DFT results

Ge3SiO8 in C2/m, neutral antisite Si on the Ge sublattice (Si_Ge) (site 2 of 2), 36-atom simulation cell, with respect to the elemental phases
functional: r²SCAN
remark: doubtful
formation enthalpy: -2.99 eV

B2NP in P3m1, neutral vacancy on the P sublattice (V_P), 36-atom simulation cell, with respect to the elemental phases
functional: LDA
remark: doubtful: it includes the strain energy of another functional's geometry
formation enthalpy: 3.39 eV

PdNiSi2 in P21/m, neutral vacancy on the Ni sublattice (V_Ni), 32-atom simulation cell, with respect to the elemental phases
functional: r²SCAN
remark: doubtful: it includes the strain energy of another functional's geometry
formation enthalpy: 1.93 eV

Li3AgBe4P4 in I4mm, neutral vacancy on the P sublattice (V_P) (site 1 of 3), 24-atom simulation cell, with respect to the elemental phases
functional: RPBE
remark: doubtful: it includes the strain energy of another functional's geometry
formation enthalpy: 2.03 eV

Pd2Zn in Pnma, neutral vacancy on the Pd sublattice (V_Pd) (site 1 of 2), 24-atom simulation cell, Pd-rich chemical potentials
functional: PET-OMat-S (machine-learned potential)
formation enthalpy: 1.28 eV

In3As2Sb in P1, neutral antisite As on the Sb sublattice (As_Sb) (site 2 of 2), 24-atom simulation cell, with respect to the elemental phases
functional: BLYP
remark: doubtful: it includes the strain energy of another functional's geometry
formation enthalpy: -0.64 eV

Sn2GeSiO8 in C2, neutral vacancy on the O sublattice (V_O) (next to 1 Ge), 24-atom simulation cell, with respect to the elemental phases
functional: LAK
remark: doubtful: it includes the strain energy of another functional's geometry
formation enthalpy: 3.99 eV

Ta2O5 in Cmmm, neutral vacancy on the O sublattice (V_O) (site 1 of 3), Ta-rich chemical potentials, 28 atoms per supercell, biaxial ε_∥ = -1% in (001)
functional: LDA
remark: doubtful: it includes the strain energy of another functional's geometry
formation enthalpy: 1.97 eV

rutile-type SiO2, neutral vacancy on the Si sublattice (V_Si), 24-atom simulation cell, Si-rich chemical potentials
functional: GGA-PBEsol
formation enthalpy: 14.28 eV

Ge7C in C2/m, neutral C vacancy, 32-atom cell, C-rich
functional: PET-OMat-S (machine-learned potential)
formation enthalpy: -0.58 eV

GeSi5N8 in Pm, neutral vacancy on the N sublattice (V_N) (site 8 of 8), 28-atom simulation cell, with respect to the elemental phases
functional: PET-OMat-S (machine-learned potential)
formation enthalpy: 3.06 eV

AuCuO in Cmme, neutral antisite Au on the Cu sublattice (Au_Cu), 24-atom simulation cell, with respect to the elemental phases
functional: TPSS
remark: doubtful: it includes the strain energy of another functional's geometry
formation enthalpy: 0.83 eV

In5AlAs6 in P1, neutral In-on-As antisite (site 5 of 6), 24-atom cell, from the pure elements
functional: MACE-MPA-0 (machine-learned potential)
formation enthalpy: 1.66 eV

MnBi2Te4 in R-3m, neutral vacancy on the Te sublattice (V_Te) (3-fold site), 28-atom supercell at +3% equibiaxial strain parallel to (0001), pure elements as reservoirs
functional: LDA
remark: doubtful: it includes the strain energy of another functional's geometry
formation enthalpy: 1.76 eV

TiZnTe4 in P2/m, neutral vacancy on the Te sublattice (V_Te) (4-fold site), 24-atom simulation cell, with respect to the elemental phases
functional: PET-OMAD-S (machine-learned potential)
formation enthalpy: 0.97 eV

BaPd2As2 in P2/m, neutral vacancy on the Ba sublattice (V_Ba), 30-atom simulation cell, with respect to the elemental phases
functional: PET-MAD-S 1.6 (machine-learned potential)
formation enthalpy: 4.17 eV